Calculated properties

* monoclinic zirconia (space group P21/c), nearest-neighbor C_{O}–Al_{Zr} pair, charge 0, spin 1/2, on the O site with 3 Zr at a mean 2.09 Å, about C1 symmetry, nucleus: Zr with 7 O at 2.03 to 2.34 Å, 3.31 Å from the atom with the most spin: DD-PBE0 on HSE06 geometries (remark: this charge is never the stable one; the isotropic part lacks core polarization) anisotropic component (A∥ − A_iso)/2 of the ⁹¹Zr hyperfine tensor -1.56 MHz